Calculated properties

r²SCAN on r²SCAN+rVV10 geometries predicts that a vacuum-separated Hf0.5Zr0.5O2 (100) slab containing 6 cation planes and constructed from the non-centrosymmetric orthorhombic structure (space group Pca2_1) (polar axis ∥ c, Hf–Zr alternating planes, 1×2 cell, bare, 1 Ca on Hf and 1 V_O per 51 Å² cell, dopants at the outermost cation layer of the lower-vacuum-level face (as found before doping)) (remark: the same calculation in r2SCAN+rVV10 missed its lab check; the doped film is only metastable with the dopants in the middle; includes a rearrangement of a face with the dopants in the middle) has an energy change on moving Ca from the film's middle to the site, negative if favorable of -1.308 eV per Ca. rev-vdW-DF2 predicts that the reaction SiCl4* → SiCl3* + Cl* on Co/Si-terminated CoSi(100) precovered with 3.4 PF3 per nm² (1.17 nm² cell) (remark: this method missed its lab check on clean surfaces' barriers; DFT didn't follow the whole path) has an Ea from the adsorbed reactant of 0.45 eV and a transition-state destabilisation relative to the clean surface, both energies referenced to the gas (positive = less stable) of -0.11 eV.